Simulation summary

Ag₂RhI₆ (R3̄, no. 148) | HSE06+D3(BJ) (remark: doubtful: it includes the strain energy of another functional's geometry) | ΔEf -0.57 eV/atom